Calculated properties

Crystal, Symmetry, Case, Functional, Remark, Effective mass of electrons [m_0]
W2MoTe6, P3m1, -, r2SCAN+rVV10, doubtful, 0.80
MgZnSc4O8, F-43m, "+2.4% uniaxial strain along [001], other dimensions held", rev-vdW-DF2, -, 0.53